Simulation summary

We ran DFT-r2SCAN on substitutional tungsten in cubic diamond (carbon) (spin magnetic moments of 0 and 1 μB in charge states -2 and -3, respectively) (remark: an unsure charge correction; one charge would lose its carrier to a band; the carrier changes its orbital on the way; such barriers missed their lab check, and real ones can be far lower) and found that its Marcus capture barrier (electron capture at charge -2) is 0.33 eV.

When the oxygen-vacancy pair (O_As–v_As) in gallium(III) arsenide (total spin moment of 0 μB in the +2 charge state and 1 μB in the +1 charge state, with a metastable structure in the +2 charge state) is calculated with DFT-r2SCAN (remark: one charge is never the lowest (negative U); one vibration describes it poorly; such barriers missed their lab check, and real ones can be far lower), the Marcus capture barrier (electron capture at charge +2) is 0.08 eV, the classical capture barrier from the configuration-coordinate curves (hole capture at charge +1) is 0.06 eV and the Marcus capture barrier (hole capture at charge +1) is 0.04 eV.

We ran DFT-r2SCAN on a missing titanium atom in antiferrodistortive strontium titanium oxide (total spin moment of 0 μB in the 0 charge state and 1 μB in the -1 charge state, with a metastable structure in the 0 charge state) (remark: a lower electronic state was found; one charge is never the lowest (negative U); one charge would lose its carrier to a band; depends on the cell's size; may include a distortion of the host itself; such barriers missed their lab check, and real ones can be far lower) and found that its Marcus capture barrier (electron capture at charge 0) is 2.40 eV, its classical capture barrier from the configuration-coordinate curves (hole capture at charge -1) is 0.39 eV and its Marcus capture barrier (hole capture at charge -1) is 0.38 eV.

When interstitial oxygen in magnesia (spin magnetic moments of 1 and 0 μB in charge states +1 and 0, respectively) is calculated with HISS (remark: the carrier changes its orbital on the way; such barriers missed their lab check, and real ones can be far lower), the Marcus capture barrier (hole capture at charge 0) is 0.06 eV.

When cadmium incorporated on the tin sublattice in rutile stannic oxide (P4_2/mnm) (spin magnetic moments of 2 and 1 μB in charge states 0 and -1, respectively) is calculated with DFT-r2SCAN (remark: the carrier changes its orbital on the way; such barriers missed their lab check, and real ones can be far lower), the Marcus capture barrier (electron capture at charge 0) is 0.41 eV, the classical capture barrier from the configuration-coordinate curves (hole capture at charge -1) is 0.01 eV and the Marcus capture barrier (hole capture at charge -1) is 0.01 eV.

When the phosphorus-oxygen pair (P_Si–O_i) in beta-trisilicon tetranitride (P6_3/m) (spin magnetic moments of 1 and 0 μB in charge states 0 and -1, respectively) is calculated with HISS (remark: it has rearranged away from the named sites; such barriers missed their lab check, and real ones can be far lower), the Marcus capture barrier (hole capture at charge -1) is 0.34 eV.

We ran HISS on the tungsten-vacancy pair (W_Hf–v_Hf) in monoclinic hafnium dioxide (spin magnetic moments of 1 and 0 μB in charge states -1 and -2, respectively) (remark: one charge is never the lowest (negative U); the host also self-traps holes; such barriers missed their lab check, and real ones can be far lower) and found that its Marcus capture barrier (hole capture at charge -2) is 0.03 eV.

When the carbon-fluorine pair (C_Si–F_O) in low quartz (silicon dioxide) (total spin moment of 0 μB in the +1 charge state and 1 μB in the 0 charge state, with a metastable structure in the +1 charge state) is calculated with DFT-HSE06 (remark: it has rearranged away from the named sites; other motions may carry the capture; such barriers missed their lab check, and real ones can be far lower), the Marcus capture barrier (electron capture at charge +1) is 0.03 eV.